DFT results

Within a dielectric-dependent hybrid+SOC, β-Al0.75Ga1.25O3/β-Al0.5In0.25Ga1.25O3 on β-Al0.5In0.25Ga1.25O3(−201) (remark: this method failed a lab check: barrier for holes) is found to have a VBM of β-Al0.75Ga1.25O3 relative to β-Al0.5In0.25Ga1.25O3 of -0.248 eV. hexagonal BN(0001) with a cubic Ba3SnO(111) overlayer was studied in r2SCAN+rVV10, where its minimum interfacial distance equals 1.50 Å and its interface dipole potential step ΔV equals -0.817 eV. Within r2SCAN with HSE06 band edges, Zn3Pt in contact with SiO2 (remark: a learned potential made the glass; doubtful) is found to have an E_F − E_v at the interface of 5.31 eV. Within r2SCAN+rVV10, orthorhombic MgTe2O5(010) with a cubic ZrO2(111) overlayer is found to have a work of separation (WoS) of 1.24 J/m2, a minimum interfacial distance of 2.00 Å and an interface dipole potential step ΔV of 0.218 eV. Within r2SCAN+rVV10, without spin-orbit coupling, at 300 K, In2AlN3 in Cmc21 is found to have a DOS effective mass of electrons m_de of 0.16 m_e and a hole DOS mass of 2.42 m_e. V3GaC in Cmcm was studied in r²SCAN, where its E_form equals -0.5 eV/atom. Within r2SCAN+rVV10, cubic KMnF3(100) with a fcc Rh(100) overlayer (remark: this method failed a lab check: work of separation) is found to have a work of separation (WoS) of 1.02 J/m2. single-layer MoSSe (Se side down) on a Rh(111) electrode was studied in r2SCAN+rVV10 with HSE06 band edges (remark: this method failed a lab check: a barrier's change between two contacts, against spectra), where its E_c − E_F at the interface equals 1.04 eV and its E_F − E_v at the interface equals 0.909 eV. Within r²SCAN, TiBe in Pm-3m is found to have a work of adhesion at the interface with Cu(001) calculated with the r2SCAN functional of 3.38 J/m2. Within r2SCAN+rVV10, hexagonal MoTe2(0001) with a cubic Rb2Se(111) overlayer is found to have a work of separation (WoS) of 0.217 J/m2, a minimum interfacial distance of 3.59 Å and an interface dipole potential step ΔV of -1.32 eV. Fm-3m YSb(100) on Fm-3m LaTe(100) was studied in r2SCAN+rVV10, where its work of separation (WoS) equals 1.40 J/m2, its minimum interfacial distance equals 3.15 Å and its contact potential difference (CPD) equals 1.25 eV. Within r2SCAN+rVV10 with HSE06 band edges, the rhombohedral InSe(0001)/tetragonal CdZnTe2(100) [zincblende (110)] interface is found to have a VBM of InSe relative to CdZnTe2 of -0.361 eV and a CBM of InSe relative to CdZnTe2 of -0.766 eV. tetragonal MoSi2(001) with a hexagonal Co(0001) overlayer, fit 2 was studied in r2SCAN+rVV10, where its work of separation (WoS) equals 4.03 J/m2, its minimum interfacial distance equals 2.18 Å and its contact potential difference (CPD) equals 0.571 eV. orthorhombic Ba2PdF6(100) with a cubic GeTe(100) overlayer was studied in r2SCAN+rVV10, where its work of separation (WoS) equals 0.573 J/m2, its minimum interfacial distance equals 2.07 Å and its interface dipole potential step ΔV equals 0.0666 eV. Within r2SCAN+rVV10 with HSE06 band edges, the interface between Cu(111) and HfGeO4(001) (scheelite structure) is found to have an E_c − E_F at the interface of 1.66 eV. CaZn2 in Imma (partner: Al(111), face: (0 1 1)) was studied in GGA-PBEsol, where its work of adhesion to Al(111) (PBEsol) equals 1.31 J/m2, its wetting ratio with the aluminum (111) surface calculated using the PBEsol functional equals 0.67 and its specific interfacial energy with the (111) face of aluminum using the PBEsol functional equals 0.38 J/m2.